Simulation summary

With HSE06, we obtain for MgH(BH4) (F222, No. 22) a theoretical band gap of 5.89 eV.